Crystal; Symmetry; Case; Functional; Remark; Result
CuSrO6I; P-31c; -; MN12-L; doubtful: the average over energy may be far from the value at the Fermi level itself, and can even change the other way; density of states within about 0.4 eV of the Fermi level 0.534 states/eV per atom
Ag2As2SeS; Pc; -; r2SCAN+D3(BJ); -; density of states within about 0.4 eV of the Fermi level 0.413 states/eV per atom
MgPt2Zr; P42/mmc; -; PBEsol; -; density of states within about 0.4 eV of the Fermi level 0.633 states/eV per atom
SnPbO3; Fd-3m; 6 GPa; AM05+SOC; -; density of states within about 0.4 eV of the Fermi level 0.576 states/eV per atom
Nb3V3Ge2Si; P-62m; spin-paired calculation; AM05; -; density of states within about 0.4 eV of the Fermi level 1.022 states/eV per atom
Cu2Y2S5; P42/m; -; HSE06; -; density of states within about 0.4 eV of the Fermi level 0.244 states/eV per atom
MnPb4; Fmmm; -; SOGGA; "not the ground state; doubtful: the average over energy may be far from the value at the Fermi level itself, and can even change the other way"; density of states within about 0.4 eV of the Fermi level 0.686 states/eV per atom
AuPd6Fe2; Fmmm; opposite spins on successive (100) layers; r2SCAN-L; -; "density of states within about 0.4 eV of the Fermi level 0.923 states/eV per atom; largest spin moment on one atom 3.268 μB"
RuIr3O8; Immm; -2% biaxial strain in the (100) plane; vdW-DF; -; "density of states within about 0.4 eV of the Fermi level 0.493 states/eV per atom; energy relative to the unstrained cell 12.34 meV/atom; mean in-plane stress, positive in tension -9.191 GPa"
TiPt3TeSe7; Cm; biaxially strained by +0.8% in the (001) plane; r2SCAN+D3(BJ); -; "density of states within about 0.4 eV of the Fermi level 0.181 states/eV per atom; energy relative to the unstrained cell 0.581 meV/atom; mean in-plane stress, positive in tension 0.601 GPa"
Al5Mn2Sc; I4/mmm; -; r²SCAN; -; "density of states within about 0.4 eV of the Fermi level 0.382 states/eV per atom; largest spin moment on one atom 2.634 μB"
Al2Ag6Ni3Ir; P3m1; -; r²SCAN; -; density of states within about 0.4 eV of the Fermi level 0.560 states/eV per atom